Computed values

A neutral Ti-on-Nb antisite defect in HfTi₄NbN₆ (space group P4mm, no. 99) (48-atom cell, from the pure elements) was studied in r2SCAN+SOC (remark: doubtful: it includes the strain energy of another functional's geometry), where its defect formation enthalpy ΔHf equals -1.69 eV.

Within HSE06, a neutral Zn-on-Te antisite defect (site 3 of 3) in MgZn₃SeTe₃ (space group R3m, no. 160) (32-atom cell, from the pure elements) (remark: doubtful: it includes the strain energy of another functional's geometry) is found to have a defect formation enthalpy ΔHf of 4.06 eV.

Within HSE06, a neutral Al-on-As antisite defect (next to 1 Al and 3 In) in In₃GaAl₂As₆ (space group Cm, no. 8) (36-atom cell, from the pure elements) (remark: doubtful: it includes the strain energy of another functional's geometry) is found to have a defect formation enthalpy ΔHf of 3.32 eV.

Within PET-OMat-S (machine-learned potential), a neutral Ru vacancy (site 2 of 2) in Sr2Ru3O8 (space group C2/m) (26-atom cell, from the pure elements) is found to have a defect formation enthalpy ΔHf of 1.12 eV.